Simulation summary

amorphous Na2Si2O5 network, one Ar atom, at one cell's bottleneck, in a ring of 4 Na, 3 Si and 7 O atoms, centred 0.98 Å from the nearest atom of the undisturbed glass, closest contact Ar to O 2.71 Å; transition-state theory on r2SCAN+rVV10 (remark: not checked against measurements; a learned potential made the glass; bonds of the glass change; uncertain by an order of magnitude or more; a real film may be far more permeable); cell-specific log10 permeability (mol/(m s Pa), dilute gas, T = 25 °C) -41.5; cell-specific log10 permeability (mol/(m s Pa), dilute gas, T = 200 °C) -31.3; cell-specific log10 permeability (mol/(m s Pa), dilute gas, T = 400 °C) -26.1
amorphous HfAl2O5 network, one triplet O2 molecule; transition-state theory on r2SCAN on r2SCAN+rVV10 geometries (remark: not checked against measurements; a learned potential made the glass; the search can miss sites where the gas takes an electron or reacts; for the intact gas, which may also react with the glass; uncertain by an order of magnitude or more; a real film may be far more permeable; in some cells the gas is partly an ion, which semilocal DFT favours, or the barrier is only a lower bound for its path, or a lower path may be missing, or some of the gas's spin passes to the glass, or one of the path's saddles is unconfirmed, so the barrier may be too low, or what the saddle joins is unconfirmed, or the top is approximate, as no saddle converged, or another electronic state may be lower); log₁₀[P/(mol m⁻¹ s⁻¹ Pa⁻¹)] for the dilute gas at 25 °C, 5-cell median -80.7; log₁₀[P/(mol m⁻¹ s⁻¹ Pa⁻¹)] for the dilute gas at 200 °C, 5-cell median -56.7; log₁₀[P/(mol m⁻¹ s⁻¹ Pa⁻¹)] for the dilute gas at 400 °C, 5-cell median -44.5
amorphous GeS2 network, one Cl2 molecule, at one cell's bottleneck, centred 1.91 Å from the nearest atom of the undisturbed glass, closest contact Cl to S 3.06 Å; transition-state theory on r2SCAN+rVV10 (remark: not checked against measurements; a learned potential made the glass; may hold only below about 10^3 Pa; for the intact gas, which may also react with the glass; uncertain by an order of magnitude or more; a real film may be far more permeable); cell-specific log10 permeability (mol/(m s Pa), dilute gas, T = 25 °C) -30.2
amorphous InGaZnO4 network, one Ne atom, at one cell's bottleneck, in a ring of 2 Ga, 3 In, 1 Zn and 6 O atoms, centred 1.75 Å from the nearest atom of the undisturbed glass, closest contact Ne to O 2.27 Å; transition-state theory on r2SCAN+rVV10 (remark: not checked against measurements; a learned potential made the glass; bonds of the glass change; a lower path may be missing; uncertain by an order of magnitude or more; a real film may be far more permeable); cell-specific log10 permeability (mol/(m s Pa), dilute gas, T = 25 °C) -55.8; cell-specific log10 permeability (mol/(m s Pa), dilute gas, T = 200 °C) -40.2; cell-specific log10 permeability (mol/(m s Pa), dilute gas, T = 400 °C) -32.3
amorphous GeSe network, one H2O molecule, at one cell's bottleneck, centred 1.66 Å from the nearest atom of the undisturbed glass, closest contact H to Se 2.19 Å; transition-state theory on r2SCAN+rVV10 (remark: not checked against measurements; a learned potential made the glass; a lower path may be missing; uncertain by an order of magnitude or more; a real film may be far more permeable); cell-specific log10 permeability (mol/(m s Pa), dilute gas, T = 200 °C) -24.4; cell-specific log10 permeability (mol/(m s Pa), dilute gas, T = 400 °C) -21.6
amorphous La2Si2O7 network, one N2 molecule; transition-state theory on r2SCAN on r2SCAN+rVV10 geometries (remark: not checked against measurements; a learned potential made the glass; uncertain by an order of magnitude or more; a real film may be far more permeable; in some cells a lower path may be missing, or what the saddle joins is unconfirmed, or the top is approximate, as no saddle converged, or the barrier is only a lower bound for its path, or one of the path's saddles is unconfirmed, so the barrier may be too low); log₁₀[P/(mol m⁻¹ s⁻¹ Pa⁻¹)] for the dilute gas at 25 °C, 5-cell median -62.0; log₁₀[P/(mol m⁻¹ s⁻¹ Pa⁻¹)] for the dilute gas at 200 °C, 5-cell median -44.8; log₁₀[P/(mol m⁻¹ s⁻¹ Pa⁻¹)] for the dilute gas at 400 °C, 5-cell median -36.1; log₁₀[P/(mol m⁻¹ s⁻¹ Pa⁻¹)] for the dilute gas at 900 °C, 5-cell median -27.1
amorphous GeSe2 network, one N2 molecule; transition-state theory on PBE0-D3(BJ) on r2SCAN+rVV10 geometries (remark: not checked against measurements; a learned potential made the glass; uncertain by an order of magnitude or more; a real film may be far more permeable; in some cells the top is approximate, as no saddle converged); log₁₀[P/(mol m⁻¹ s⁻¹ Pa⁻¹)] for the dilute gas at 25 °C, 5-cell median -24.9; log₁₀[P/(mol m⁻¹ s⁻¹ Pa⁻¹)] for the dilute gas at 200 °C, 5-cell median -21.1; log₁₀[P/(mol m⁻¹ s⁻¹ Pa⁻¹)] for the dilute gas at 400 °C, 5-cell median -19.1
amorphous WO3 network, one Ar atom; transition-state theory on rev-vdW-DF2 on r2SCAN+rVV10 geometries (remark: not checked against measurements; a learned potential made the glass; its cells are open ones, with large voids; may hold only below about 10^5 Pa; uncertain by an order of magnitude or more; a real film may be far more permeable; in some cells one of the path's saddles is unconfirmed, so the barrier may be too low, or a lower path may be missing, or the top is approximate, as no saddle converged); log₁₀[P/(mol m⁻¹ s⁻¹ Pa⁻¹)] for the dilute gas at 25 °C, 3-cell median -12.3
amorphous SiO2 (low density), one NO molecule; transition-state theory on rev-vdW-DF2 on r2SCAN+rVV10 geometries (remark: not checked against measurements; the glass is a bond-switching model; the search can miss sites where the gas takes an electron or reacts; uncertain by an order of magnitude or more; a real film may be far more permeable; in some cells what the saddle joins is unconfirmed, or the top is approximate, as no saddle converged); log₁₀[P/(mol m⁻¹ s⁻¹ Pa⁻¹)] for the dilute gas at 25 °C, 5-cell median -12.2; log₁₀[P/(mol m⁻¹ s⁻¹ Pa⁻¹)] for the dilute gas at 200 °C, 5-cell median -12.7; log₁₀[P/(mol m⁻¹ s⁻¹ Pa⁻¹)] for the dilute gas at 400 °C, 5-cell median -13.0; log₁₀[P/(mol m⁻¹ s⁻¹ Pa⁻¹)] for the dilute gas at 900 °C, 5-cell median -13.0
amorphous CaMgSi2O6 network, one Ar atom; transition-state theory on r2SCAN+rVV10 (remark: not checked against measurements; a learned potential made the glass; uncertain by an order of magnitude or more; a real film may be far more permeable; in some cells a lower path may be missing, or the top is approximate, as no saddle converged); log₁₀[P/(mol m⁻¹ s⁻¹ Pa⁻¹)] for the dilute gas at 25 °C, 5-cell median -55.5; log₁₀[P/(mol m⁻¹ s⁻¹ Pa⁻¹)] for the dilute gas at 200 °C, 5-cell median -40.3; log₁₀[P/(mol m⁻¹ s⁻¹ Pa⁻¹)] for the dilute gas at 400 °C, 5-cell median -32.5; log₁₀[P/(mol m⁻¹ s⁻¹ Pa⁻¹)] for the dilute gas at 900 °C, 5-cell median -24.7
amorphous Ga2O3, one Ar atom, at one cell's bottleneck, in a ring of 5 Ga and 5 O atoms, centred 1.12 Å from the nearest atom of the undisturbed glass, closest contact Ar to O 2.57 Å; transition-state theory on r2SCAN+rVV10 (remark: not checked against measurements; a learned potential made the glass; bonds of the glass change; a lower path may be missing; uncertain by an order of magnitude or more; a real film may be far more permeable); cell-specific log10 permeability (mol/(m s Pa), dilute gas, T = 25 °C) -83.4; cell-specific log10 permeability (mol/(m s Pa), dilute gas, T = 200 °C) -57.9; cell-specific log10 permeability (mol/(m s Pa), dilute gas, T = 400 °C) -44.9
OSG (SiCOH) with one methyl group per three Si atoms (modeled as Si30C10O55H30), one HCl molecule, at one cell's bottleneck, centred 1.07 Å from the nearest atom of the undisturbed glass, closest contact H to O 1.76 Å; transition-state theory on r2SCAN+rVV10 (remark: not checked against measurements; the glass is a bond-switching model; one of the path's saddles is unconfirmed, so the barrier may be too low; the top is approximate, as no saddle converged; uncertain by an order of magnitude or more; a real film may be far more permeable); cell-specific log10 permeability (mol/(m s Pa), dilute gas, T = 200 °C) -18.2; cell-specific log10 permeability (mol/(m s Pa), dilute gas, T = 400 °C) -17.2
amorphous TiSi2O6 network, one Kr atom, at one cell's bottleneck, in a ring of 3 Ti, 4 Si and 7 O atoms, centred 2.19 Å from the nearest atom of the undisturbed glass, closest contact Kr to O 2.66 Å; transition-state theory on r2SCAN+rVV10 (remark: not checked against measurements; a learned potential made the glass; uncertain by an order of magnitude or more; a real film may be far more permeable); cell-specific log10 permeability (mol/(m s Pa), dilute gas, T = 25 °C) -49.1; cell-specific log10 permeability (mol/(m s Pa), dilute gas, T = 200 °C) -36.2; cell-specific log10 permeability (mol/(m s Pa), dilute gas, T = 400 °C) -29.6; cell-specific log10 permeability (mol/(m s Pa), dilute gas, T = 900 °C) -23.0
amorphous Y2O3, one N2 molecule; transition-state theory on r2SCAN+rVV10 (remark: not checked against measurements; a learned potential made the glass; uncertain by an order of magnitude or more; a real film may be far more permeable; in some cells the gas is partly an ion, which semilocal DFT favours, or a lower path may be missing, or one of the path's saddles is unconfirmed, so the barrier may be too low); log₁₀[P/(mol m⁻¹ s⁻¹ Pa⁻¹)] for the dilute gas at 25 °C, 5-cell median -72.7; log₁₀[P/(mol m⁻¹ s⁻¹ Pa⁻¹)] for the dilute gas at 200 °C, 5-cell median -51.7; log₁₀[P/(mol m⁻¹ s⁻¹ Pa⁻¹)] for the dilute gas at 400 °C, 5-cell median -40.9
OSG network (SiCOH) of composition Si22C22O33H66 with as many CH3 groups as silicon atoms, one Cl2 molecule, at one cell's bottleneck, centred 1.09 Å from the nearest atom of the undisturbed glass, closest contact Cl to H 2.66 Å; transition-state theory on r2SCAN+rVV10 (remark: not checked against measurements; the glass is a bond-switching model; for the intact gas, which may also react with the glass; a lower path may be missing; uncertain by an order of magnitude or more; a real film may be far more permeable); cell-specific log10 permeability (mol/(m s Pa), dilute gas, T = 25 °C) -32.9; cell-specific log10 permeability (mol/(m s Pa), dilute gas, T = 200 °C) -26.5; cell-specific log10 permeability (mol/(m s Pa), dilute gas, T = 400 °C) -23.2
amorphous Ta2O5 network, one triplet O2 molecule; transition-state theory on rev-vdW-DF2 on r2SCAN+rVV10 geometries (remark: not checked against measurements; a learned potential made the glass; the search can miss sites where the gas takes an electron or reacts; uncertain by an order of magnitude or more; a real film may be far more permeable; in some cells the barrier is only a lower bound for its path, or one of the path's saddles is unconfirmed, so the barrier may be too low, or a lower path may be missing, or the gas only turns or shifts at the saddle, or the top is approximate, as no saddle converged); log₁₀[P/(mol m⁻¹ s⁻¹ Pa⁻¹)] for the dilute gas at 25 °C, 5-cell median -52.8; log₁₀[P/(mol m⁻¹ s⁻¹ Pa⁻¹)] for the dilute gas at 200 °C, 5-cell median -39.1; log₁₀[P/(mol m⁻¹ s⁻¹ Pa⁻¹)] for the dilute gas at 400 °C, 5-cell median -32.1
amorphous MgSiO3 network, one H2O molecule, at one cell's bottleneck, in a ring of 1 Mg, 5 Si and 6 O atoms, centred 1.23 Å from the nearest atom of the undisturbed glass, closest contact H to O 1.51 Å; transition-state theory on r2SCAN+rVV10 (remark: not checked against measurements; a learned potential made the glass; bonds of the glass change; for the intact gas, which may also react with the glass; one of the path's saddles is unconfirmed, so the barrier may be too low; a lower path may be missing; uncertain by an order of magnitude or more; a real film may be far more permeable); cell-specific log10 permeability (mol/(m s Pa), dilute gas, T = 200 °C) -26.9; cell-specific log10 permeability (mol/(m s Pa), dilute gas, T = 400 °C) -23.7; cell-specific log10 permeability (mol/(m s Pa), dilute gas, T = 900 °C) -20.3
amorphous As2Se3, one He atom; transition-state theory on r2SCAN on r2SCAN+rVV10 geometries (remark: not checked against measurements; a learned potential made the glass; uncertain by an order of magnitude or more; a real film may be far more permeable; in some cells a lower path may be missing, or the top is approximate, as no saddle converged); log₁₀[P/(mol m⁻¹ s⁻¹ Pa⁻¹)] for the dilute gas at 25 °C, 5-cell median -22.6; log₁₀[P/(mol m⁻¹ s⁻¹ Pa⁻¹)] for the dilute gas at 200 °C, 5-cell median -19.1; log₁₀[P/(mol m⁻¹ s⁻¹ Pa⁻¹)] for the dilute gas at 400 °C, 5-cell median -17.3
amorphous Al3O3N network, one triplet O2 molecule; transition-state theory on PBE0-D3(BJ) on r2SCAN+rVV10 geometries (remark: not checked against measurements; a learned potential made the glass; the search can miss sites where the gas takes an electron or reacts; for the intact gas, which may also react with the glass; may be too low, as a cell with no path isn't counted; uncertain by an order of magnitude or more; a real film may be far more permeable; in some cells the gas reacts beyond the saddle, or the gas is partly an ion, which semilocal DFT favours, or some of the gas's spin passes to the glass, or the barrier is only a lower bound for its path, or a lower path may be missing); log₁₀[P/(mol m⁻¹ s⁻¹ Pa⁻¹)] for the dilute gas at 25 °C, 4-cell median -100.3; log₁₀[P/(mol m⁻¹ s⁻¹ Pa⁻¹)] for the dilute gas at 200 °C, 4-cell median -69.2; log₁₀[P/(mol m⁻¹ s⁻¹ Pa⁻¹)] for the dilute gas at 400 °C, 4-cell median -53.3
silicon (amorphous, hydrogenated, 10 at.% H, cell formula H12Si108), one Kr atom, at one cell's bottleneck, in a ring of 16 Si atoms, centred 1.36 Å from the nearest atom of the undisturbed glass, closest contact Kr to H 2.31 Å; transition-state theory on r2SCAN+rVV10 (remark: not checked against measurements; a learned potential made the glass; uncertain by an order of magnitude or more; a real film may be far more permeable); cell-specific log10 permeability (mol/(m s Pa), dilute gas, T = 25 °C) -56.7; cell-specific log10 permeability (mol/(m s Pa), dilute gas, T = 200 °C) -41.1; cell-specific log10 permeability (mol/(m s Pa), dilute gas, T = 400 °C) -33.1